Simulation summary

Task: estimate the r2SCAN result for a Sc-for-Zr substitution (ScZr) in HfZrTiPd4As4 (Pm, no. 6) (sublattice concentration 1/4).
Answer: energy of substitution -0.3 eV

Task: estimate the PBEsol+SOC result for the (10-10) surface of Fe3Sn (P63/mmc) (4.6 Å film).
Answer: work function φ 4.6 eV